compound & symmetry & theory & magnetic moment [μB per atom] \\
\hline
Co2(PO4)Cl & I41/amd & r2SCAN+U+rVV10 & 0.0 \\